formula	symmetry	functional	calculated electronic band gap [eV]
Ga₂Al₂N₃As	Cmm2	HSE06	0.27
Fe3NiB2	Fmm2	HSE06	0.00